| Formula | System | Functional | Remark | Electric quadrupole coupling constant C_Q of the O-17 nucleus [MHz] | Electric field gradient asymmetry parameter |
|---|---|---|---|---|---|
| a-InGaZnO<sub>4</sub> obtained at a quenching rate of 3 K ps⁻¹ | O atom (bonded to 1 In, 2 Ga and 1 Zn; 2.74 Å from the defect) at an O vacancy (charge 0; the missing O was bonded to 1 In, 1 Ga and 2 Zn; nearest metals Ga at 1.6 Å, Zn at 1.9 Å, Zn at 2.5 Å, In at 2.5 Å and Ga at 3.5 Å) | r2SCAN meta-GGA | such values missed their lab check; a learned potential made the glass | -3.68 | 0.56 |